{"compound": "orthorhombic CrP₂", "space_group": "Cmc2₁, No. 36", "method": "DFT (r2SCAN)", "energy of formation [eV per atom]": -0.33}
{"compound": "tetragonal Pt₄CuBe₂", "space_group": "I4/mmm, No. 139", "method": "DFT (r2SCAN)", "shear modulus [GPa]": 80, "Young's modulus [GPa]": 215}
{"compound": "monoclinic LaAcN₂", "space_group": "Cm, No. 8", "system": "spin polarisation off", "method": "r2SCAN+rVV10", "volume [Å³ per atom]": 19.9}
{"compound": "Ti4Ni5Sb5", "space_group": "I-4", "system": "(132) surface, no spin", "method": "DFT (r2SCAN)", "surface energy [J/m²]": 1.52}
{"compound": "hexagonal Li₂Ir", "space_group": "P6₃/mmc, No. 194", "method": "DFT (r2SCAN)", "density [g/cm³]": 7.86, "energy above competing phases [meV/atom]": 107, "cohesive energy [eV/atom]": 3.58, "states at Fermi level [per eV per atom]": 0.52}
{"compound": "LiSnN", "space_group": "P63mc", "method": "r2SCAN+rVV10", "density [g/cm³]": 5.17, "energy above competing phases [meV/atom]": 60, "cohesive energy [eV/atom]": 3.60}
{"compound": "orthorhombic ZrSiSe", "space_group": "Pnma, No. 62", "system": "(101) facet", "method": "DFT (r2SCAN)", "remark": "on (101), next to Si and Zr", "barrier to splitting adsorbed H2 in r2SCAN [eV]": 0.07, "energy of H2's fragments side by side in r2SCAN [eV]": -0.21, "transition-state energy for splitting H2 in r2SCAN [eV]": -0.11}
{"compound": "cubic Pt₆CuTe", "space_group": "Fm3̄m, No. 225", "system": "(211) facet", "method": "r2SCAN+rVV10", "surface energy [J/m²]": 1.06}